We ran HSE06 ΔSCF on r2SCAN+rVV10 geometries on an F atom (bonded to Si) of intact adsorbed SiF4 on clean monoclinic HfO₂(001) slab (at a coverage of 0.95/nm²) (remark: its lab check passed, but had no case like this; the surface is metastable, as it has a lower form; at best metastable, as a reacted form is lower; a bond of the surface opens) and found that its BE(F 1s) relative to E_vac of the surface prior to adsorption (single-line experimental calibration) is 692.77 eV.

We ran r2SCAN on HSE06 geometries on the Y–vacancy complex (Y_Al–Va_Al) in AlN (charge 0, spin 3/2, about Cs symmetry, nucleus: Al with 4 N at 1.87 to 1.89 Å, 1.89 Å from the atom with the most spin, mean of 2 alike) (remark: the isotropic part lacks core polarization) and found that its ²⁷Al Fermi contact coupling A_iso is -8.45 MHz and its b(²⁷Al) = (A∥ − A_iso)/2 is 0.35 MHz.

When tetragonal (P42/nmc) ZrO2 with Tm on 12.5% of the cation sites and compensating vacancies on 3.12% of the O sites (stress-free, one quasi-random Zr28Tm4O62 cell) is calculated with HSE06 on r2SCAN+rVV10 geometries (remark: not checked against measurements; 4f levels left out), the theoretical E_gap (counting any defect levels) is 5.57 eV.

When the reaction Ti(N(CH3)2)Cl* → Ti(N(CH3)2)* + Cl* on Si/Ti-terminated Ti5Si3(0001) is calculated with harmonic transition-state theory on rev-vdW-DF2 (remark: this method missed its lab check on barriers; the program warned about an electronic state), the log10 kf(200 °C) in s⁻¹ is 8.3, the log10 kf(300 °C) in s⁻¹ is 9.0, the log10 kf(400 °C) in s⁻¹ is 9.5 and the log10 of the reverse rate constant in s⁻¹ at 300 °C, per site at unit coverages is 6.0.

When AlH₃(N(CH₃)₃)(a) → AlH₂(N(CH₃)₃)(a) + H(a) over Ru (0001) at an O precoverage of 9.8 per nm² (supercell area of 1.02 nm²) is calculated with rev-vdW-DF2 (remark: the layer rearranges into a higher form than its reference, and a lower one may exist), the aluminum-hydrogen distance in the activated complex (bond being broken) is 2.57 Å, the abs(ν_imag) at the TS, rigid slab is 47 cm⁻¹, the net adsorbate charge at the transition state from Bader analysis is 1.08 e and the zero-point energy correction to the forward activation energy is -0.02 eV.

We ran rev-vdW-DF2 on Si₂H₆ on Si-terminated tetragonal WSi₂(112) in the presence of preadsorbed fluorine (16.9 × 10¹⁴ atoms/cm²) (supercell area of 1.24 nm²) (remark: this method missed its lab check on clean surfaces; the surface itself rearranges; the layer rearranges into a lower form than its reference; the layer has a lower arrangement that the search missed; may include a further rebuilding of the surface) and found that its adsorption energy, with more negative values meaning stronger binding is -0.33 eV and its ΔΔE_ads vs. clean surface (positive = weaker binding) is 0.06 eV.

When an O atom (neighbours Ga at 1.83 Å (which has 4 O), Zn at 1.91 Å (4 O), Zn at 1.97 Å (4 O); 2.53 Å from the defect) at an O vacancy (charge 0; the missing O was bonded to 2 In and 2 Zn; nearest metals In at 1.6 Å, In at 1.9 Å, Zn at 2.4 Å, Zn at 3.1 Å and Ga at 3.6 Å) in low-density amorphous structure of InGaZnO₄ at 5.53 grams per cubic centimetre is calculated with r2SCAN with half a core hole (remark: such values missed their lab check; a learned potential made the glass), the E_onset(with defect) − E_onset(without defect) for the same atom's O K-edge absorption is -0.29 eV and the change in oxygen K-edge X-ray absorption centroid energy from that of the same atom without the defect is -0.35 eV.

When wurtzite GaN with Fe on 4.17% of the cation sites (stress-free, one quasi-random Ga46Fe2N48 cell, uniform polarization reversal through the layered hexagonal structure) is calculated with HSE06 on r2SCAN+rVV10 geometries (remark: not checked against measurements), the polarization switching barrier is 472.0 meV per formula unit.

We ran TASK on r2SCAN+rVV10 geometries on a shorted parallel-plate capacitor made of (0001)-oriented WZ Al₀.₆₇Sc₀.₃₃N and (111)-oriented, titanium-terminated TiN electrodes (8 cation planes thick, ordered alloy with zigzag chains of the rarer cation, rock-salt TiN strained to fit the film, abrupt single-domain model, with 1/3 N removed and 1/3 O added for each outermost cation at its top interface, at the bottom electrode) (remark: the same calculation in r2SCAN+rVV10 missed its lab check; the electrode is strained by up to 5.6%; includes any change in the interface's bonding) and found that its electron barrier with polarization pointing away from the electrode minus that with it pointing toward the electrode is -1.27 eV.

We ran RPBE on rescaled r2SCAN geometries on a freestanding (110) thin film (t = 1.21 nm) of Rh in Fm-3m (9 atomic planes, ordered array of 9.8 H adatoms per nm² on the upper surface, at 300 K, current flow in the [1-10] direction) (remark: not checked against measurements; functionals differ widely on its moments) and found that its ballistic Landauer conductance per width is 23.8 G₀/nm, its ballistic conductance per unit cross-sectional area is 1.51 ×10¹⁵ S/m², its ballistic conductance per area normalized to the bulk value is 0.667, its electrical conductivity normalized to the bulk value for the same constant relaxation time is 0.505 and its ballistic conductance ratio G/G_clean (same crystallographic direction) is 0.899.

When the N–O complex (N_P–O_P) in GaP (defect charge +1, Cs point symmetry) is calculated with HSE06 at r2SCAN's lattice, the shortest N–Ga bond length at the defect (64-site supercell, single k-point) is 1.951 Å and the average distance between the defect O and its 3 neighbouring Ga atoms in a supercell of 64 lattice sites sampled at a single k-point is 2.009 Å.

When W at the Σ3 (112)[1-10] symmetric tilt grain boundary in fcc Ir (1.38 solute atoms per nm²) is calculated with PBEsol (remark: the same calculation in r2SCAN missed its lab check; the solute's site lies off the boundary plane), the ΔE_seg of the lowest-energy segregation site vs. the most stable bulk Ir site (negative = favourable) is 0.08 eV.

We ran r2SCAN with semicore states on an O atom (bonded to 3 In at 2.05 to 2.18 Å) in a-InGaZnO (In:Ga:Zn = 3:1:1) (sample 8, generated by quenching, no defect introduced) (remark: such values missed their lab check; a learned potential made the glass) and found that its ¹⁷O NMR quadrupolar coupling parameter C_Q is 5.14 MHz.

We ran r2SCAN on In-site Ni at the In core of the 90° Lomer dislocation in InP in F-43m (Burgers vector 1/2⟨110⟩, line along ⟨110⟩, glide plane (001), core structure: 5/7 ring, one defect per 16.7 Å of line) (remark: the crystal between the cell's cores is strongly sheared) and found that its distance between Ni and its closest neighboring atom at the core, charge +1 is 2.19 Å, its Loewdin partial charge of the nickel atom at the dislocation core, for overall defect charge +1 is 0.71 e, its Hirshfeld μ(Ni), core site, charge state +1 is 1.01 μ_B, its lowest-energy site to core center distance (q = +1) is 2.8 Å and its excess Voronoi volume of its most stable site in the clean dislocation core, for charge state +1 is 5.7 %.

When Os on Ga's site in wurtzite GaN in P63mc (charge 0, spin 1/2, about Cs symmetry, nucleus: Os with 4 N at 1.98 to 2.07 Å, part of the defect and with the most spin) is calculated with PBEsol on HSE06 geometries, the spin density integrated over the atom's Voronoi cell is 0.518 electrons.

We ran harmonic transition-state theory on RPBE//rev-vdW-DF2 on MoCl dissociation (MoCl* → Mo* + Cl*) on Mo₃Si(110), Si terminated, at an Si precoverage of 5.9 per nm² (supercell area of 1.35 nm²) (remark: the surface itself rearranges) and found that its log10 kf(200 °C) in s⁻¹ is 6.7, its log10 kf(300 °C) in s⁻¹ is 7.8 and its log10 kf(400 °C) in s⁻¹ is 8.6.

When a vacuum-separated Hf₀.₅Zr₀.₅O₂ (001) slab containing 4 cation planes and constructed from the nonpolar orthorhombic structure (space group Pbcn) (indices in the a, b, c = 5.0, 5.7, 5.2 Å setting, Hf/Zr alternating plane by plane, adsorbate-free) is calculated with HSE06 on r2SCAN+rVV10 geometries (remark: not checked against measurements; it may have no barrier to the lower form; only metastable), the γ_surf (mean of both faces) is 1.57 J/m2, the relative energy ΔE referenced to monoclinic P21/c bulk is 774.4 meV per cation and the absolute value of the vacuum-level discontinuity across the film is 0.00 eV.

When gaseous Zr(NH2)2(NMe2) (name: diamido(dimethylamido)zirconium) is calculated with G0W0@ωB97X-D3(BJ)//ωB97X-D3(BJ) (remark: not checked against measurements), the binding energy of occupied level 19 counted down from the HOMO, degenerate levels counted once is 34.8 eV and the binding energy of occupied level 20 counted down from the HOMO, degenerate levels counted once is 35.8 eV.

We ran optB88-vdW//rev-vdW-DF2 on the surface reaction SiH₃CH₃(a) → CH₃(a) + SiH₃(a) on Si-terminated NbSi₂(10-12) with Cl preadsorbed at 9.1 atoms nm⁻² (supercell area of 1.53 nm²) (remark: the same calculation in rev-vdW-DF2 missed its lab check on clean surfaces' barriers; the layer has a lower arrangement that the search missed; the surface itself rearranges; the layer rearranges into a lower form than its reference; the search may have missed a lower arrangement of the layer; may include a further rebuilding of the surface; only an estimate, as no saddle converged) and found that its energy of the activated complex relative to the reactant in the gas phase is 1.20 eV.

We ran r2SCAN molecular dynamics on one impact of a neutral 50 eV Ar atom on p(2×2)-reconstructed clean Si(100) with buckled dimers (straight down the normal, aimed 1.31 Å off the Si atom sitting 0.7 Å below the top and 0.90 Å off the Si atom sitting 1.4 Å below the top, slab at 0 K) (remark: not checked against measurements; the slab is thin for this impact; not converged with the k-mesh; one trajectory, not a mean) and found that its number of slab bonds broken and not re-formed between the remaining atoms after relaxation is 15 and its post-relaxation number of new bonds between the remaining slab atoms is 25.

We ran HSE06 on O interstitial near SiO₂ on both polar faces of Al₀.₂₅Ga₀.₇₅N (5.7 Å into the amorphous SiO2 from interface 2, the N face, (000-1), of Al0.25Ga0.75N against SiO2, bonded to 1 O + 1 Si at charge +1, bonded to 1 Ga + 1 Si at charge -2) (remark: one site in one model; shallow levels aren't counted; includes a wider rearrangement of the stack; the defect moves or rebonds away from this site; its depth differs with its charge) and found that its q(EF = E_VBM), Al₀.₂₅Ga₀.₇₅N is 1 e and its equilibrium charge state with EF at the conduction band edge of Al₀.₂₅Ga₀.₇₅N is -2 e.

We ran rev-vdW-DF2//r2SCAN+rVV10 on the reaction C2H5* → C2H5(g) (desorption of a radical) at a surface N atom on otherwise H-covered InN(000-1) (H on three top atoms in four, a neighbouring N bears H, 1.30 nm² cell) (remark: not checked against measurements) and found that its desorption energy, ΔE_des is 3.73 eV.

When a freestanding (111) thin film (t = 2.4 nm) of Al₂Sc in Fd-3m (21 atomic layers thick, Al surface and Sc subsurface layers on each side, 1.64 Å apart before relaxation) is calculated with RPBE on rescaled r2SCAN geometries (remark: not checked against measurements), the formation energy per atom relative to the bulk compound at 0 K (chemical potential of excess atoms taken from aluminum metal) is 0.079 eV atom⁻¹ and the nominal-area surface energy γ (0 K, excess atoms at the chemical potential of bulk Al metal) is 0.83 J/m2.

We ran HSE06 on the B–vacancy complex (B_C–Va_C) in 4H-SiC in P6₃mc (C_k–C_k site pair, M(q = 0) = 1 μ_B, M(q = -1) = 0 μ_B) and found that its acceptor ionization energy (0/-) is 1.98 eV and its (0/-) defect level below the bottom of the conduction band is 1.16 eV.